Computed values

tetragonal Ta₂MoPd in P4/mmm; HSE06; mean density of states in a window of roughly ±0.2 eV centred on E_F: 0.681 states/eV per atom; ⟨v_F⟩: 4.864 10⁵ m/s; G_VRH: 76.81 GPa; aggregate Young's modulus Y (VRH): 207.1 GPa; elastic stiffness constant C11: 362.3 GPa; elastic stiffness constant C12: 178.7 GPa
orthorhombic Al₃BP₃As in Pmm2; PBEsol; transverse elastic wave velocity in the polycrystal: 4.288 km/s; θ_D from elastic constants: 536.8 K
rhombohedral Sn₂Si₇C in R3m, biaxially strained by -1.5% in the (0001) plane; LDA; mean density of states in a window of roughly ±0.2 eV centred on E_F: 0.117 states/eV per atom; E_strained − E_unstrained: 5.142 meV/atom; mean in-plane normal stress in the tension-positive convention: -2.799 GPa
tetragonal ordered Ir₃Si₀.₅Ge₀.₅ in I4̄2m, uniaxially strained by +2.25% along [001], zero transverse strain; HSE06; mean density of states in a window of roughly ±0.2 eV centred on E_F: 0.441 states/eV per atom; E_strained − E_unstrained: 11.80 meV/atom; uniaxial tensile stress (negative in compression): 11.76 GPa